Simulation summary

anatase TiO2 (I41/amd), Cu on Ti's site, net spin 3 μB at charge 0 and 2 μB at charge -1 by HISS (remark: the same atoms are lower as another defect) → total mass-weighted distortion ΔQ (0/-1) 2.49 amu^½ Å, maximum atomic displacement between charge states 0 and -1 0.21 Å
α-AlF3(01-12) at its fivefold site, reaction Al(OH)* + 2 F* → Al vacancy + AlF2(OH)(g) at a top Al atom (originally bonded to 5 F), 1.92 nm² cell by ωB97M-V//r2SCAN+rVV10 (remark: not checked against measurements) → E_des of the etch product 5.85 eV
O_i in a-In-Zn-O (In:Zn = 5:1), where at net charge 0 the defect is a peroxide dumbbell, its two O ends bound to In at 2.12/2.19 Å and 2.18/2.42 Å respectively by DD-PBE0 (remark: a learned potential made the glass; not checked against measurements, and a related check on crystals missed; one site in one model) → transition level ε(0/2-) measured down from the CBM 0.59 eV
Mn_2 on ML 1T-HfS2, lowest-lying isomer found, unreacted with the support by r2SCAN+rVV10 (remark: this method missed its lab check) → cluster binding energy per atom vs. separated adatoms on the surface (positive = bound) -0.30 eV, detachment energy of one atom to an isolated adatom -0.59 eV, E_bind per atom, free-atom reference (positive = stable) 2.10 eV
cubic Mo3Al (Pm-3n), bismuth substituting for aluminum, element-rich limits at μ_i = μ_i(pure element) or where a vacancy formation energy reaches zero, other compounds neglected by optB86b-vdW on r2SCAN geometries (remark: not checked against measurements) → heat of solution of bulk bismuth at the Mo-rich limit 1.91 eV, heat of solution of bulk bismuth at the Al-rich limit 2.82 eV
alpha-quartz SiO2 (P3221), Zr on Si's site next to interstitial O, net spin 1 μB at charge -1 and 0 μB at charge -2, in a metastable form at charge -1 by HISS (remark: such values missed their lab check) → vertical luminescence energy for conduction-band electron capture, initial defect charge -1 1.98 eV, vertical optical ionization energy, electron to the conduction band, initial charge state -2 6.13 eV, E_em for hole capture at q = -2 (vertical, if radiative) 2.85 eV, E_opt (vertical), hole photoionization to the valence band from charge -1 6.99 eV
gaseous PtCp2, name: bis(cyclopentadienyl)platinum by binary-encounter-Bethe (BEB) theory on Hartree-Fock orbitals with an ωB97M-V threshold (remark: not checked against measurements) → maximum total electron ionization cross section σ_max 28.4 Å², electron kinetic energy at the ionisation cross-section peak (E_peak) 73 eV
MoH2Cp2 adsorbed on Mo(110) precovered with 10.3 CO per nm², 1.75 nm² cell by rev-vdW-DF2 (remark: this method missed its lab check on clean surfaces; an adsorbate's ring lies on the surface, and has nearly left its metal; an adsorbed state may be short-lived; it may split as it lands) → E_ads − E_ads(clean surface), positive if weaker 2.40 eV
thermally activated ALD of Rh on rhodium (211) with a Rh(hexafluoroacetylacetonato)(CO)2 half-cycle followed by the CH3OH half-cycle, doses: 10 Pa for 2 s then 100 Pa for 10 s, with 5 s purges, hfac: hexafluoroacetylacetonate by a mean-field microkinetic model on RPBE//rev-vdW-DF2 (worse than guessing on published processes) (remark: this model missed its lab check; every site acts as a step edge in the model; the precursor already loosens a ligand as it lands; the model has no sink for the precursor's carbon, so any that stays limits growth; no growth of Rh, with solid C favoured; that may be false, as this functional puts deposition too far uphill) → net Rh growth per cycle at 200 °C 0.00 atoms/nm², net Rh growth per cycle at 400 °C 0.00 atoms/nm²
O_3≡Si• defect near the SiO2/Si(001) interface (model 2), 2.6 Å into the amorphous SiO2 from interface 1, total charge 0, reaction: Si-Cl + H2O → Si-OH + HCl by r2SCAN meta-GGA (remark: one path at one site in one model; not checked against measurements) → E_a (forward) 1.13 eV, reverse reaction barrier 1.55 eV, energy of the final state relative to the initial state -0.42 eV
HCOOH* → CHOH* + O* on Ru(0001) with 1.3 2,4-dimethylpentadienyl ligands per nm² preadsorbed, 1.59 nm² cell, dmpd: 2,4-dimethylpentadienyl by harmonic transition-state theory on r2SCAN+rVV10//rev-vdW-DF2 (remark: the same calculation in rev-vdW-DF2 missed its lab check on clean surfaces' barriers; an adsorbed state may be short-lived) → log₁₀(k_−1/s⁻¹), reverse step, per site with θ = 1 for each reacting adsorbate, T = 300 °C 2.0
fluorinated monoclinic ZrO2(-111), with 18.0 F per nm², reaction Zr* + 4 F* + 3 Ga(NMe2)3(g) → Zr vacancy + ZrF(NMe2)3(g) + 3 GaF(NMe2)2(g) at a top Zr atom (originally bonded to 6 F; already out on the surface, 6.4 Å from its lattice site), in a rebuilt form of the surface, 1.33 nm² cell by ωB97M-V//r2SCAN+rVV10 (remark: r2SCAN+rVV10 missed its lab check on which materials etch; the last uptake includes an O atom's return to its site; the surface has many rebuilt forms, and lower ones may exist; the surface is metastable, as it has a lower form) → overall reaction energy per atom removed 4.02 eV
calcium- and titanium-codoped wurtzite Al0.67Sc0.33N, with 2.08% and 2.08% of cation sites occupied, respectively, zero stress, single Al30Sc16TiCaN48 SQS, homogeneous polarization switching via the nonpolar h-BN-like phase by DFT-LDA (remark: the same calculation in r2SCAN+rVV10 missed its lab check; real films switch at far lower fields) → intrinsic coercive field for forward switching, from the steepest slope of the energy path 7.3 MV/cm, backward intrinsic coercive field (maximum-slope estimate from the switching path) 6.8 MV/cm
hexagonal GaN, cadmium–manganese defect pair (Cd_Ga–Mn_Ga), charge +1, spin 1, about Cs symmetry, nucleus: Mn with 4 N at 1.74 to 1.83 Å, part of the defect and with the most spin by DD-PBE0 on HSE06 geometries (remark: not checked against measurements) → C_Q(⁵⁵Mn) 15.0 MHz
clean Al(111), C atom (in C8H13Pt; bonded to H, 2 C and Pt; one of 4 alike) of the adsorbed product of the step Pt(MeCp)Me3 → Pt(MeCp)Me2* + Me*, adsorbed at a surface density of 0.91 × 10¹⁴ per cm² by r2SCAN ΔSCF on r2SCAN+rVV10 geometries (remark: its lab check passed, but had no case like this; the product may have lower forms) → C 1s BE (vs. E_F, one-point calibration to experiment) 284.45 eV
SiMe2(NMe2)2 adsorbed on bare monoclinic HfO2(001), non-dissociative adsorption, θ = 0.95 nm⁻² by ωB97M-V//r2SCAN+rVV10 (remark: not checked against measurements; the surface is metastable, as it has a lower form; a bond of the surface opens) → adsorption energy (negative if bound) -2.15 eV
BaZrO3 crystallized in a perovskite lattice, fully relaxed, space group I4/mcm, pseudocubic a ≤ b ≤ c, single-domain response at constant strain, 0 K by DFT-LDA (remark: not checked against measurements) → ε_r along b between E = −1 and +1 MV/cm 47.7, field-induced polarization along b at 1 MV/cm 4.13 μC/cm2, W_st (1 MV/cm, E ∥ b) 2.06 J/cm³
substitutional carbon (C_O) with additional hydrogen near the a-HfO2/a-InGaZnO4 heterointerface, 6.7 Å deep in a-InGaZnO4, measured from interface 1 by HISS (remark: one site in one model; a metastable level in HSE06; the glass itself may hold the carrier; the passivant doesn't stay bonded at the defect; includes a wider rearrangement of the stack; the same calculation in HSE06 missed its lab check) → ε(+2/+1) − E_VBM, a-InGaZnO4 3.09 eV, ε(+1/0) − E_VBM, a-InGaZnO4 2.85 eV
4H-SiC (P6_3mc), silver substituting for silicon, polytype 4H, Si h-site, defect charge -1, spin 2S = 2 by DFT (PBEsol) (remark: rough, as its electronic state depends on the k-points; the force constants are rough; sensitive to a small gap between the defect's levels) → Ag self-force constant along the softest principal axis 10.5 eV/Å², on-site IFC of Ag (intermediate axis) 11.5 eV/Å², on-site force constant of Ag along the stiffest direction 13.4 eV/Å²
short-circuited W(110)/HfO2(001)/W(110) capacitor with a polar Pca2_1 film, 8 cation planes thick, bcc W strained to fit the film, abrupt single-domain model, polarization counted from cubic fluorite, with 1 O removed for each outermost cation at its top interface by TASK on r2SCAN+rVV10 geometries (remark: not checked against measurements; such voltages were far off in lab checks, mostly with the wrong sign) → built-in bias from the top-minus-bottom electron barrier difference at zero electric displacement -0.96 V
free-standing HfO2 slab (parent phase: polar orthorhombic Pca21, orientation: (111), cation layers: 6), polar axis c, with 1 × (OH⁻ added on the positive face and H⁺ added on the negative face), doped with 1 La for Hf and 1 interstitial H per 45 Å² cell, dopants in the outermost cation layer at the polarization's negative face by PBEsol on r2SCAN+rVV10 geometries (remark: not checked against measurements; sensitive to the arrangement of H) → change in E_vac(positive polar face) − E_vac(negative polar face) due to doping 0.90 eV
amorphous In-Ga-Zn oxide (In:Ga:Zn = 5:1:3), O atom (bonded to 2 In and 2 Zn at 1.92 to 2.20 Å), defect-free, quenched sample 5 by r2SCAN with semicore states (remark: such values missed their lab check; a learned potential made the glass) → ¹⁷O NMR quadrupolar coupling parameter C_Q 2.13 MHz
clean Ta(110), band of the C-C stretch of CH bonded to two C and Ru (mixed with the bend of CH bonded to two C and Ru; the higher in wavenumber of 2 such; 2 modes per cell) at the reacting site after the step RuCp2 → Ru(C5H5)* + C5H5*, 1.2 nm² per periodic cell by DFT (PBEsol) (remark: not checked against measurements; the product may have lower forms) → integrated IR absorption intensity per cell, polarised along the surface normal 0.8 km/mol
(La, N) co-substituted perovskite BaZrO3 (1 La on Ba sites and 1 N on O sites per 8 formula units), most stable arrangement identified, C2 cell fully relaxed at 0 GPa by r2SCAN+rVV10 (remark: not checked against measurements) → ECoN(La) 8.7, maximum displacement d_max of La from its ideal site 0.19 Å, avg. bond distance for Zr 2.105 Å, d_min of Zr bonds 2.069 Å, ECoN(Zr) 6, maximum displacement d_max of Zr from its ideal site 0.05 Å
zinc-blende Si0.5Ge0.5 (F-43m), platinum substituting for silicon, an ordered alloy, charge +1, spin 1/2, about C3v symmetry, nucleus: Si with 4 Ge at 2.40 Å, 7.8 Å from the atom with the most spin, mean of 3 alike by PBEsol on HSE06 geometries (remark: sensitive to the k-mesh) → Voronoi atomic spin population ρ 0.013 electrons
cubic MgO (Fm-3m), boron–sodium defect pair (B_Mg–Na_Mg), ground-state configuration in each charge state by DD-r2SCAN (remark: the supercell may bias an open shell's anisotropy; not checked against measurements) → lowest eigenvalue of the elastic dipole tensor in charge state -1, with the Fermi level at the VBM (positive for lattice expansion) 2.7 eV, elastic dipole P_mid (intermediate eigenvalue, positive for outward expansion of the crystal), charge -1, E_F = VBM 5.0 eV, largest principal value of the elastic dipole tensor in charge state -1 with the Fermi level at the VBM (positive for lattice expansion) 13.9 eV
wurtzite AlN (P63mc), B on Al's site next to interstitial N, charge +2, spin 1/2, about Cs symmetry, nucleus: Al with 4 N at 1.85 to 2.09 Å, 2.98 Å from the atom with the most spin, mean of 2 alike by PBEsol on HSE06 geometries → ²⁷Al quadrupolar coupling constant 12.6 MHz, Voronoi atomic spin population ρ 0.023 electrons
H-saturated Si(100)-2×1 (two H per dimer, one on each Si), reaction Si-H* + InCl3 → Si-InCl2* + HCl (ligand exchange on a hydrogen-ended surface), A_cell = 1.18 nm² by r2SCAN+rVV10 (remark: other bonds change too) → change in outward dipole moment per cell from the initial surface to the transition state -0.76 e Å, Hirshfeld (stockholder) charge of the reacting Si atom in the transition structure 0.01 e, Hirshfeld (stockholder) charge of the reacting H atom in the transition structure 0.00 e, Hirshfeld (stockholder) charge of the reacting In atom in the transition structure 0.40 e, Hirshfeld (stockholder) charge of the reacting Cl atom in the transition structure -0.10 e, Δμ_⊥ per cell after the step vs. the surface before it (positive outward, any gas product removed) -0.54 e Å
amorphous In-Ga-O with In:Ga = 1:5, O atom (neighbours Ga at 1.84 Å (which has 5 O), Ga at 1.88 Å (4 O), Ga at 2.05 Å (4 O); 2.45 Å from the defect) at an O vacancy with one H 2.2 Å away (charge -1; as H on metal; the missing O was bonded to 3 Ga; the metals nearest to the vacant site are Ga at 1.5 Å, Ga at 1.6 Å, Ga at 2.2 Å, In at 3.2 Å and Ga at 3.4 Å) by HSE06 ΔSCF on r2SCAN geometries (remark: not checked against measurements; a learned potential made the glass; metals trap two of the electrons, and in HSE06 such forms are almost never as stable as charge +1; without the cell's charged background, about 0.2 eV higher per unit of positive charge) → O 1s core-level binding energy shift relative to the O average in the defect-free film -0.15 eV
Ru(CO)2/RuAl(110) with mixed Al/Ru termination by RPBE//rev-vdW-DF2 (remark: the same calculation in rev-vdW-DF2 missed its lab check) → E_form using solid Ru and CH4, H2O and H2 gases as references 3.53 eV
O-deficient, Sr-doped monoclinic Hf0.5Zr0.5O2 (P21/c), 6.25% of cation sites holding Sr and 3.12% of O sites empty for charge neutrality, Hf15Zr15Sr2O62 SQS supercell, one configuration, matched to the polar phase's (001) plane at +2% biaxial strain, own lowest-energy orientation by HSE06 on r2SCAN+rVV10 geometries (remark: not checked against measurements) → calculated energy gap (counting any defect levels) 5.29 eV
clean Ir(111), ordered monolayer of the thiol C2H6S (R-SH → RS* + ½ H2, R = ethyl), packing density 3.93 molecules/nm², 1 per supercell by rev-vdW-DF2 (remark: not checked against measurements) → bare-surface work function Φ_0 5.77 eV